monoclinic SbB3N4 in No. 8, same cell size and shape as AlB3N4 by LDA (remark: doubtful: the gap is so narrow that the bands may be inverted) -> me* 0.58 m_e
cubic IrBiSe in No. 198, ε_[111] = -0.8%, uniaxial by PBEsol -> me* 0.26 m_e
monoclinic MgInF5 in No. 15 by LDA -> me* 0.54 m_e
orthorhombic Li3ClI2 in No. 44 by PBEsol -> me* 0.39 m_e
monoclinic C28H14O6 in No. 14, at p = 4 GPa by rVV10 (remark: doubtful: the cell isn't fully relaxed) -> me* 1.74 m_e
rhombohedral SrCaS2O8 in No. 148 by HSE06 -> me* 0.48 m_e
orthorhombic AlAsO4 in No. 20, -1% biaxial strain parallel to (001) by HLE16 -> me* 0.88 m_e
trigonal ZrSiC2 in No. 156 by revTPSS -> me* 0.32 m_e